HfZrO4 (hafnium zirconate) (space group #7), defect pair of a vacancy on the oxygen sublattice and an yttrium-for-zirconium substitution, at an O site coordinated by 1 Hf and 2 Zr (mean distance 2.11 Å), magnetic moment 0 μB in charge state -1 and 1 μB in charge state -2, metastable configuration in charge state -1 / HSE06 + one-dimensional multiphonon theory (remark: one charge is never the lowest (negative U); the pair isn't bound at some charges; such values missed their lab check badly, and real capture can be far faster) / σn(T = 300 K) for direct multiphonon capture of an electron at a defect of charge -1 4e-18 cm² / σn(T = 150 K) for direct multiphonon capture of an electron at a defect of charge -1 5.8e-19 cm² / σn(T = 450 K) for direct multiphonon capture of an electron at a defect of charge -1 1e-17 cm² / direct multiphonon electron capture coefficient at 300 K for the defect in charge state -1 3.4e-11 cm³/s / Eσ for electron capture near 300 K, initial charge state q = -1 0.07 eV
the reaction Ti(C6H6)2* → Ti(C6H6)* + C6H6* on Si-terminated C54-TiSi2(111) precovered with 8.8 Cl per nm², 1.82 nm² cell / harmonic transition-state theory on r2SCAN+rVV10//rev-vdW-DF2 (remark: the same calculation in rev-vdW-DF2 missed its lab check on clean surfaces' barriers; the layer has a lower arrangement that the search missed; the barrier may be far too high, as the path may not begin at the reactant's lowest pose; the surface itself rearranges; the layer rearranges into a higher form than its reference, and a lower one may exist; may include a further rebuilding of the surface; any barrier to entering the layer is left out; DFT didn't follow the whole path; may be too fast, as any rise to the separated fragments isn't counted) / log10(reaction probability per collision from the gas) at 300 °C, site blocking by the layer ignored 0.0
monoclinic hafnium(IV) oxide, defect pair of a native oxygen interstitial and hydrogen at an interstitial site, N↑ − N↓ equivalent to 1 μB at q = +2 and 0 μB at q = +1, higher-lying local minimum at q = +2 / DD-r2SCAN (remark: the pair isn't bound at some charges; one charge is only metastable) / total mass-weighted distortion ΔQ (+2/+1) 3.41 amu^½ Å / largest single-atom relaxation between charge states +2 and +1 0.15 Å
Br at the Σ5 (310)[001] symmetric tilt grain boundary in bcc Mo, one solute atom per 0.78 nm² / r2SCAN meta-GGA (remark: this method missed its lab check) / min E_seg vs. substitutional solute in bulk Mo (E_seg < 0: segregation favored) -1.56 eV
Ar at the (10-11)[1-210] symmetric tilt grain boundary of hcp Ru, one impurity atom per 0.66 nm² / DFT (PBEsol) (remark: only its sign in r2SCAN was checked against measurements) / Rice-Wang ΔW_sep per solute, most favorable free-surface site on either side of the fracture (< 0 embrittling) -7.88 eV
Si–H oxidation in Si(GeH3)3–H (SiGe model cluster) by ClO⁻(aq), 3 extra explicit H2O, [etchant] = 1 M, multistep oxidation pathway / ωB97M-V/SMD//B3LYP-D4 (remark: this method missed its lab check) / ΔG of the reactant complex vs. separated reactants (25 °C) 29.7 kJ mol⁻¹ / Gibbs energy of activation Δ‡G for TS1 measured from the isolated reactants (formation of the Si-O bond, 25 °C) 47.2 kJ mol⁻¹ / free energy ΔG of the reaction intermediate referenced to infinitely separated reactants (adduct, 25 °C) 44.6 kJ mol⁻¹ / free energy of the second transition state with respect to the isolated reactants, H–O bond making, Si–H bond breaking and O–Cl bond breaking, 25 °C 100.2 kJ mol⁻¹ / free energy of the product complex with respect to the isolated reactants at 25 °C -361.0 kJ mol⁻¹
amorphous SiO2 with 1.4 free OH per nm², etch step (*O)3Si(OH) + HF(g) + NH3(g) → (*O)3SiF + H2O(g) + NH3(g) (HF replacing OH, with NH3 as the proton's relay), at the Si that starts bonded to O at 1.62, O at 1.64, O at 1.64 and O at 1.66 Å, whose 1.62 Å bond breaks, 1.45 nm² cell / HSE06-D3(BJ)//r2SCAN+rVV10 with a ωB97M-V cluster correction (remark: not checked against measurements; one patch of a glass that a learned potential made; one site of one small amorphous model; the surface is metastable, as it has a lower form) / co-adsorption energy of the two reactant molecules (negative if bound) -2.00 eV
(0001)-oriented β-Si3N4 with 6.0 NH2 and 6.0 NH surface species per nm², loss peak (mostly the antisymmetric N-H stretch of weakly hydrogen-bonded NH2 bonded to Hf and Si) in the infrared difference spectrum (after less before, reacting groups only, field normal to the surface, 20 cm-1 line width) of the step N-H* + N-HfCl3* → (N)2HfCl2* + HCl (earlier: HfCl4 binds at N-H and loses Cl as HCl), 1.5 nm² surface cell / r2SCAN+rVV10 (remark: such values missed their lab check in r2SCAN+rVV10; the product may have lower forms) / harmonic frequency 3560 cm-1
gaseous W(CO)5(NH3), name: amminepentacarbonyltungsten / ωB97M-V//ωB97X-D3(BJ) / C 2p weight in the excess-electron MO of the fragmented anion 46 % / O 2p weight in the excess-electron MO of the fragmented anion 20 % / W 5d weight in the excess-electron MO of the fragmented anion 18 % / portion of the attached electron's MO in the fragmented anion not spanned by the occupied free-atom shells 7 % / r_rms of the excess-electron orbital (fragmented anion) 2.3 Å
amorphous InGaZnO4 with 6.9 OH groups/nm², Zr atom (in C4H13N2OZr; bonded to O and 2 N, and to 2 O of the surface) of the adsorbed product of the step O-Zr(NMe2)3* + H2O → O-Zr(NMe2)2(OH)* + HNMe2 (earlier: Zr(NMe2)4 binds at O-H and loses NMe2 as HNMe2), surface coverage 0.86 nm⁻² / r2SCAN on r2SCAN+rVV10 geometries (remark: one small patch, and a learned potential made the glass; the surface is metastable, as it has a lower form; the product may have lower forms) / ground-state Bader charge of Zr 2.52 e / QTAIM charge of Zr in the presence of the core hole, including the hole's charge 2.50 e / increase in the adsorbate's Bader electron population with the core hole (an overestimate of the charge transfer) 0.40
amorphous In-Ga-Zn-O (In:Ga:Zn = 4:1:1), In atom (bonded to 5 O; 3.57 Å from the defect) at an O vacancy with one H 3.5 Å away (charge -1; as H on metal; the missing O was bonded to 2 In and 1 Ga; the metals nearest to the vacant site are In at 1.7 Å, In at 1.8 Å, In at 2.1 Å, In at 3.0 Å and In at 3.6 Å) / r2SCAN meta-GGA (remark: such values missed their lab check, which had only other elements; a learned potential made the glass; it may ionize in a larger cell; metals trap two of the electrons, and in HSE06 such forms are almost never as stable as charge +1) / ¹¹⁵In NQCC (C_Q) 209 MHz / electric field gradient asymmetry parameter 0.70
Mg3CdTe4 (space group #215), tin-for-magnesium substitution, alloy with ordered site occupancies / HSE06 hybrid DFT / d_min(Sn–Te), q = +2 2.77 Å / displacement of Sn from the lattice site in charge state +2 0.01 Å / d_min(Sn–Te), q = 0 3.05 Å / displacement of Sn from the lattice site in charge state 0 0.04 Å
gaseous SF3Br, name: bromotrifluorosulfur / binary-encounter-Bethe (BEB) theory on Hartree-Fock orbitals with an ωB97M-V threshold (remark: not checked against measurements) / electron-impact ionization rate constant (Maxwellian EEDF, Te = 2 eV) 7.6e-17 m³/s / electron-impact ionization rate constant (Maxwellian EEDF, Te = 3 eV) 8.4e-16 m³/s
amorphous In-Zn oxide (In:Zn = 1:3), Zn atom (bonded to 4 O; 3.11 Å from the defect) at interstitial H (charge -1; as H on metal; nearest metals Zn at 1.5 Å, Zn at 1.8 Å, Zn at 2.1 Å, Zn at 2.7 Å and Zn at 3.1 Å) / r2SCAN meta-GGA (remark: not checked against measurements; a learned potential made the glass; usually not the lowest form at this charge; without the cell's charged background, about 0.2 eV higher per unit of positive charge; with the core hole its sign may differ) / initial-state chemical shift of the Zn 1s binding energy from its mean in the defect-free film -0.03 eV / initial-state ΔBE(Zn 1s) vs. the same atom without the defect 0.00 eV
P63mc InN containing 2.0×10²¹ cm⁻³ of Sn_In substitutional defects (6.25% of In sites), periodically doped with neutral impurities, r2SCAN cell parameters from before doping, excluding SOC / HSE06 on r2SCAN geometries (remark: not checked against measurements) / number of conduction-band electrons per donor 1 / theoretical host Eg without dopants 0.668 eV
bare Pnma-NiSi(010) (shortest cell edge along b), Ge atom (bonded to 4 Cl, and to Si of the surface) of intact adsorbed GeCl4, surface coverage 0.89 nm⁻² / r2SCAN on r2SCAN+rVV10 geometries (remark: the thin slab distorts; the surface is metastable, as it has a lower form; partly dissociated, with a bond stretched by over 18%; at best metastable, as a reacted form is lower) / ground-state Bader charge of Ge 1.10 e / QTAIM charge of Ge in the presence of the core hole, including the hole's charge 1.00 e / increase in the adsorbate's Bader electron population with the core hole (an overestimate of the charge transfer) 0.93
amorphous In-Zn-O with In:Zn = 1:1, O atom (bonded to 3 In and 1 Zn at 2.06 to 2.32 Å), quenched, defect-free, sample ID 7 / r2SCAN with semicore states (remark: such values missed their lab check; a learned potential made the glass) / oxygen-17 quadrupolar coupling C_Q 2.55 MHz
a shorted capacitor of polar (Pca21) Hf0.5Zr0.5O2 (001) between RuAl(110) electrodes, 8 cation planes thick, ordered alloy, CsCl-type RuAl strained to fit the film, abrupt single-domain model, polarization counted from cubic fluorite, with 1 O removed for each outermost cation at its top interface, polarized toward the top interface / r2SCAN+rVV10 (remark: not checked against measurements) / out-of-plane zero-field polarization of the structure at the film center, relative to cubic fluorite 42.7 μC/cm2 / D-field in the middle of the film 39.9 μC/cm2 / out-of-plane strain at the film center relative to bulk with the same in-plane lattice parameters 0.4 % / bulk value of the average out-of-plane cation–anion polar shift 0.29 Å
amorphous In-Ga-Zn-O (In:Ga:Zn = 5:1:6), O atom (bonded to 2 In and 2 Zn; 3.13 Å from the defect) at an O vacancy with one H 2.7 Å away (charge -1; as H on metal; the missing O was bonded to 2 In and 2 Zn; the metals nearest to the vacant site are In at 1.7 Å, Zn at 1.9 Å, In at 2.0 Å, Zn at 2.7 Å and Ga at 3.6 Å) / HSE06 on r2SCAN geometries (remark: such values missed their lab check; a learned potential made the glass; it may ionize in a larger cell; metals trap two of the electrons, and in HSE06 such forms are almost never as stable as charge +1) / oxygen-17 quadrupolar coupling C_Q 2.10 MHz
isolated slab with 6 metal-atom layers built from bulk ferroelectric Pca21 HfO2 in the (001) orientation, Ti-doped in the outermost cation plane of the positive polar face, 1 Hf replaced per 1×2 cell of 52 Å², 2 OH⁻ per cell added to that face and 2 H⁺ to the negative face, polar axis c / r2SCAN+rVV10 (remark: not checked against measurements) / mean Δ bond vector, doped vs undoped, cation layer 1 from the positive end of the polarization 0.09 Å / mean Δ bond vector, doped vs undoped, cation layer 2 from the positive end of the polarization 0.03 Å / mean Δ bond vector, doped vs undoped, cation layer 3 from the positive end of the polarization 0.01 Å / mean Δ bond vector, doped vs undoped, cation layer 4 from the positive end of the polarization 0.00 Å / mean Δ bond vector, doped vs undoped, cation layer 5 from the positive end of the polarization 0.00 Å / mean Δ bond vector, doped vs undoped, cation layer 6 from the positive end of the polarization 0.00 Å
WN/o-Hf0.5Zr0.5O2/WN stack in short circuit ((001)-oriented Pca2_1 film, W-terminated (0001) electrodes), monodomain ordered-alloy ferroelectric 8 cation layers thick, NiAs-type WN constrained to its in-plane lattice, abrupt interfaces, polarization with respect to Fm-3m fluorite / PBEsol in Quantum ESPRESSO on r2SCAN+rVV10 geometries (remark: not checked against measurements; the electrode is strained by up to 7.2%; sensitive to spin) / out-of-plane electric field Ez inside the film (negative if antiparallel to P) 0.8 MV/cm
F-covered AlN(0001) (3 F per 4 topmost Al), surface F atom (bonded to Al, and to Ga of the adsorbate; 0.1 Å below the adsorbate-free surface's top heavy atom; one of 2 alike) beside reacted GaMe3 (split into C2H6Ga (on Al and F) and CH3 (on Al)), surface coverage 1.00 nm⁻² / r2SCAN+rVV10 (remark: the slab has an unscreened polarization field; other products may be lower) / r(F-Al) 1.73 Å / surface–adsorbate F–Ga bond length 2.00 Å
a bilayer of α-In2Se3-type Ga2Te3 (fourfold side down) in AbBcA CbBaC stacking, sites lettered from the bottom, anions in capitals / r2SCAN+rVV10 (remark: rough, as the gap is nearly or fully closed; a layer's own planes slip at some shifts, so it may keep its form only by symmetry) / vertical separation between the closest atomic planes of neighboring layers 3.431 Å / interlayer shear frequency ωS in the rigid-layer model 11.2 cm-1 / layer-breathing phonon frequency with the layers treated as rigid 18.6 cm-1
wurtzite-type GaN with magnesium substituted on 8.33% and silicon on 8.33% of the cation sites, (0001) film, in-plane biaxial strain +2%, a single quasi-random Ga40Mg4Si4N48 configuration / r2SCAN meta-GGA (remark: not checked against measurements) / vL along c at constant D 7.97 km/s